DFT results

At the HSE06 hybrid DFT level, the (0 1 0) surface plane of Ag7Cu3 [Amm2, orthorhombic] (6.0 Å film) (remark: doubtful: it includes the strain energy of another functional's geometry) shows a surface energy γ of 0.94 J/m². At the SevenNet-l3i5 (machine-learned potential) level, the (0 0 1) surface plane of Nb2Ni7 [C2/m, monoclinic] (11.7 Å film) shows a surface energy γ of 1.52 J/m². According to GGA-PBEsol, the (1 0 0) surface plane of CaRh2GaSi [I4mm, tetragonal] (6.2 Å film) has a surface energy γ of 1.76 J/m². According to r2SCAN meta-GGA, the (1 0 0) surface plane of Co5NiAl6 [P2/m, monoclinic] (12.0 Å film) has a surface energy γ of 2.25 J/m². At the r2SCAN meta-GGA level, the (11-20) surface plane of SrMgCu2Ga2 [P-3m1, trigonal] (4.3 Å film) shows a surface energy γ of 0.97 J/m². At the PET-OMat-S (machine-learned potential) level, the (1 1 0) surface plane of V4Fe5Ga [P4/mmm, tetragonal] (6.0 Å film) shows a surface energy γ of 2.26 J/m². According to HSE06 hybrid DFT, the (1 0 0) surface plane of Mg5Sb [Cmmm, orthorhombic] (4.4 Å film) (remark: doubtful: it includes the strain energy of another functional's geometry) has a surface energy γ of 0.65 J/m². At the GGA-PBEsol level, the (1 0 0) surface plane of YNbSi [P4/nmm, tetragonal] (7.9 Å film) shows a surface energy γ of 1.94 J/m². At the GGA-PBEsol level, the (110) surface of Ti3WCo2 [P4/mmm] (8.6 Å film) shows a surface energy γ of 2.43 J/m². At the HSE06 hybrid DFT level, the (010) surface of Sc3GaN4 [C2/m] (4.7 Å film) shows a surface energy γ of 2.93 J/m². According to PET-OMAD-S (machine-learned potential), the (1 0 0) surface plane of Li4CuNBr2 [Immm, orthorhombic] (3.6 Å film) has a surface energy γ of 0.66 J/m². At the r2SCAN meta-GGA level, the (010) surface of InAl4PAs4 [Cm] (4.0 Å film) shows a surface energy γ of 0.66 J/m².